Calculated properties

CH2CH2I adsorbed on Mo(110) with a precoverage of 2.7 CH2CHCH2 nm⁻², lateral cell area: 1.12 nm² by rev-vdW-DF2 -> nearest surface Mo distance from adsorbate C 2.30 Å, nearest surface Mo distance from adsorbate H 2.06 Å, longest C-H bond length in the adsorbate 1.15 Å, carbon–carbon bond length in the adsorbate 1.49 Å, C–I bond length in the adsorbate 2.29 Å
CH3CCH adsorbed on Mo/N-terminated β-Mo2N(001) by rev-vdW-DF2 -> nearest surface Mo distance from adsorbate C 2.10 Å, nearest surface Mo distance from adsorbate H 2.02 Å, longest C-H bond length in the adsorbate 1.17 Å, length of the longest C-C bond within the adsorbed species 1.50 Å